Calculated properties

## Na6VBr6Cl2 (Fm-3m, cubic)
r2SCAN with spin–orbit coupling results
magnetocrystalline anisotropy constant: -0.0021 MJ/m³
MAE: -0.0049 meV per magnetic atom